Simulation summary

PdCoPt2 (P4/mmm) | EAM (force field) | C<sub>44</sub> 104.5 GPa | Poisson's ratio (Hill) 0.371 | longitudinal wave speed c<sub>L</sub> in a polycrystal 4.737 km/s | polycrystalline shear wave velocity 2.146 km/s | Θ<sub>D</sub> (elastic) 299.8 K
Cu<sub>3</sub>PtCo<sub>3</sub> (R3m, No. 160) | SevenNet-l3i5 (machine-learned potential) | C<sub>44</sub> 51.43 GPa | Poisson's ratio (Hill) 0.352 | longitudinal wave speed c<sub>L</sub> in a polycrystal 5.264 km/s | polycrystalline shear wave velocity 2.514 km/s | Θ<sub>D</sub> (elastic) 365.0 K
AgPd<sub>2</sub>RhMg<sub>4</sub> (R-3m, No. 166) | SevenNet-0 (machine-learned potential) | C<sub>44</sub> 19.97 GPa | Poisson's ratio (Hill) 0.383 | longitudinal wave speed c<sub>L</sub> in a polycrystal 4.332 km/s | polycrystalline shear wave velocity 1.884 km/s | Θ<sub>D</sub> (elastic) 248.8 K
ordered CeCoSn<sub>0.5</sub>Ge<sub>0.5</sub>H (P4mm, No. 99) | SevenNet-l3i5 (machine-learned potential) | C<sub>44</sub> 27.23 GPa | Poisson's ratio (Hill) 0.349 | longitudinal wave speed c<sub>L</sub> in a polycrystal 3.957 km/s | polycrystalline shear wave velocity 1.906 km/s | Θ<sub>D</sub> (elastic) 253.5 K
LiPbSeF (P4/nmm, No. 129) | PET-MAD-S 1.6 (machine-learned potential) | C<sub>44</sub> 15.99 GPa | Poisson's ratio (Hill) 0.318 | longitudinal wave speed c<sub>L</sub> in a polycrystal 3.343 km/s | polycrystalline shear wave velocity 1.726 km/s | Θ<sub>D</sub> (elastic) 214.7 K
GaNiPdTi (F-43m, No. 216) | r2SCAN | C<sub>44</sub> 68.92 GPa | Poisson's ratio (Hill) 0.416
La2RhPdB2N2 (P-4m2) | PET-OMat-S (machine-learned potential) | C<sub>44</sub> 65.28 GPa | Poisson's ratio (Hill) 0.317 | longitudinal wave speed c<sub>L</sub> in a polycrystal 5.447 km/s | polycrystalline shear wave velocity 2.822 km/s | Θ<sub>D</sub> (elastic) 387.0 K
GaAg<sub>2</sub>NiLa<sub>4</sub> (R-3m, No. 166) | SevenNet-l3i5 (machine-learned potential) | C<sub>44</sub> 11.46 GPa | Poisson's ratio (Hill) 0.429 | longitudinal wave speed c<sub>L</sub> in a polycrystal 2.906 km/s | polycrystalline shear wave velocity 1.024 km/s | Θ<sub>D</sub> (elastic) 116.5 K